Computed values

At the r²SCAN level, an O atom (bonded to 1 In, 1 Ga and 2 Zn; 3.02 Å from the defect) at interstitial H (charge +1; as a hydroxyl; nearest metals Zn at 2.5 Å, Zn at 2.5 Å, In at 2.7 Å, Ga at 3.0 Å and Ga at 3.0 Å) in amorphous InGaZnO<sub>4</sub> quenched at 270 K/ps (remark: not checked against measurements; a learned potential made the glass; without the cell's charged background, about 0.2 eV higher per unit of positive charge; with the core hole its sign may differ) shows an initial-state O 1s binding-energy shift (relative to its element's mean in the defect-free film) of 0.18 eV and an initial-state O 1s binding-energy shift (relative to the same atom without the defect) of 0.13 eV.